Computed values

Calculations on a Bi dopant on a Sc site (Bi_{Sc}) in ScTe (P6_3/mmc) (1 out of 16) with HSE06 hybrid DFT yield a density of states within about 0.4 eV of the Fermi level of 0.496 states/eV per atom. With r2SCAN meta-GGA, we obtain for Mn2Se4Zr (P-1) a density of states within about 0.4 eV of the Fermi level of 0.204 states/eV per atom, a spin polarisation near the Fermi level of 43.45 % and a largest spin moment on one atom of 4.373 μB. With r2SCAN meta-GGA, we obtain for AlMgRh2 (Fm-3m) a density of states within about 0.4 eV of the Fermi level of 0.281 states/eV per atom. Calculations on S3SnTeV (P3m1) with DFT-LDA yield a density of states within about 0.4 eV of the Fermi level of 0.466 states/eV per atom, a spin polarisation near the Fermi level of 63.02 % and a largest spin moment on one atom of 1.208 μB. With DFT (PBEsol), we obtain for an I dopant on a Te site (I_{Te}) (site 2 of 2) in Bi3La8SeTe4 (R-3m) (1 out of 8) a density of states within about 0.4 eV of the Fermi level of 0.578 states/eV per atom. With r2SCAN meta-GGA, we obtain for HfPdBi (P-62m) a density of states within about 0.4 eV of the Fermi level of 0.607 states/eV per atom. With DFT (PBEsol), we obtain for a neutral Al-on-Co antisite (Al_{Co}) in Al2CoCu (Fm-3m) (calculated in a cell of 32 atoms) a density of states within about 0.4 eV of the Fermi level of 0.424 states/eV per atom. Calculations on a Pd dopant on an Ir site (Pd_{Ir}) in Ir2MgMo (P4/mmm) (1 out of 16) with DFT (PBEsol) yield a density of states within about 0.4 eV of the Fermi level of 0.565 states/eV per atom. Calculations on a Ti dopant on an In site (Ti_{In}) (6-fold site) in In3Pd2 (P-3m1) (1 out of 18) with HSEsol yield a density of states within about 0.4 eV of the Fermi level of 0.282 states/eV per atom. With DFT (PBEsol), we obtain for Cu substituting for Pt in La6Ir2PtNi (R3) (1 in 4) a density of states within about 0.4 eV of the Fermi level of 0.783 states/eV per atom. With HSEsol, we obtain for a Sb dopant on a Ga site (Sb_{Ga}) in NaCl-type GaTe (1 out of 16) a density of states within about 0.4 eV of the Fermi level of 0.341 states/eV per atom. With SG4, we obtain for a Si dopant on an Au site (Si_{Au}) in NiAs-type AuSn (1 out of 16) a density of states within about 0.4 eV of the Fermi level of 0.368 states/eV per atom. Calculations on a P dopant on a S site (P_{S}) (3-fold site) in MgS8Ti4 (R-3m) (1 out of 32) with r2SCAN meta-GGA yield a density of states within about 0.4 eV of the Fermi level of 0.434 states/eV per atom. Calculations on a Sb dopant on a Nb site (Sb_{Nb}) in 2H-NbSe2 (P6_3/mmc) (1 out of 8) with HSE06+D3(BJ) (remark: doubtful: the cell isn't fully relaxed) yield a density of states within about 0.4 eV of the Fermi level of 0.424 states/eV per atom. With r2SCAN meta-GGA, we obtain for MnPd3Pt4 (I4/mmm) a density of states within about 0.4 eV of the Fermi level of 0.952 states/eV per atom, a spin polarisation near the Fermi level of 6.15 % and a largest spin moment on one atom of 4.014 μB. Calculations on a P dopant on a S site (P_{S}) (site 4 of 4) in CoS4Zr2 (Cm) (with 12.5% phosphorus) with r2SCAN meta-GGA yield a density of states within about 0.4 eV of the Fermi level of 0.237 states/eV per atom, a spin polarisation near the Fermi level of -56.99 %, a net spin moment of the cell of 3.022 μB and a largest spin moment on one atom of 1.698 μB.